Calculated properties

## ordered Ga₀.₅Al₀.₅N (space group R3m), R3m-ordered, unlike-pair fraction 25%
r2SCAN+rVV10 results
remark: doubtful: it includes the strain energy of another functional's geometry
energy measured from that of the R3m ordering with an unlike-pair fraction of 38%: 0.661 meV per atom